{"formula": "GaAl3PN3", "sg": "Pm", "xc": "DFT (LDA)", "volume per atom [Å^3/atom]": 12}